Y$_{5}$Au$_{2}$(30-1) (space group No. 15) by r2SCAN -> work function 3.10 eV
Ba$_{2}$Mg$_{3}$Si$_{4}$(001) (space group No. 12) by r2SCAN -> work function 3.34 eV
NaAu4Ga2 (space group P21/c), (10-2) surface by r2SCAN -> work function 3.89 eV
SrAuGa (space group P213), (201) surface by r2SCAN -> work function 3.32 eV
V$_{5}$Cr(151) (space group No. 65) by r2SCAN+rVV10 -> work function 4.38 eV
Sc$_{2}$Fe$_{3}$Si(0001) (space group No. 194) by r2SCAN -> work function 3.40 eV
HgSn$_{2}$Bi$_{2}$(001) (space group No. 139) by r2SCAN+rVV10 -> work function 3.90 eV
MgAlSi (space group Pnma), (112) surface by r2SCAN -> work function 3.96 eV
MnFeB$_{3}$(151) (space group No. 63) by r2SCAN -> work function 4.64 eV
Sc$_{2}$IrGa(311) (space group No. 225) by r2SCAN -> work function 3.55 eV
YCu2Sb2 (space group P4/nmm), (103) surface by r2SCAN+rVV10 -> work function 4.35 eV
Pd5Au (space group Cmmm), (131) surface by r2SCAN+rVV10 -> work function 5.32 eV